DFT results

- CuAu-type In₀.₅Ga₀.₅As, defect pair of Si replacing In and Be replacing Ga, In and Ga in alternate (001) planes (the real alloy is mostly random), charge 0, atom: Si with 4 As at 2.40 to 2.42 Å, part of the defect: r2SCAN ground-state Bader charge of Si 1.08 e
- hydroxylated α-Al2O3(0001), with 15.3 bridging OH per nm², Si atom (in a molecule with no bond to the surface; bonded to O and 3 C) of intact adsorbed SiMe3(OMe), coverage 0.73 per nm²: r2SCAN on r2SCAN+rVV10 geometries ground-state Bader charge of Si 2.91 e, net Bader charge of the core-ionized silicon atom, core-hole charge included 2.21 e, increase in the adsorbate's Bader electron population with the core hole (an overestimate of the charge transfer) 0.06